DFT results

With N12, we obtain for In substituting for Si in NbNiSi (P4/nmm) (1 in 8) (remark: doubtful: it includes the strain energy of another functional's geometry) a substitution energy of 3.29 eV.
With HSE, we obtain for a tungsten-for-chromium substitution in K₂Cr₂O₇ (C2/c) (substituted fraction x = 1/8) an a-axis length of 13.35 angstrom, a unit cell dimension b of 7.548 angstrom, a unit-cell edge length c of 7.529 angstrom, a ⟨d_NN⟩ (dopant site, 4-fold coordination) of 1.777 angstrom and a per-atom volume change ΔV/V_0 of 1.549 %.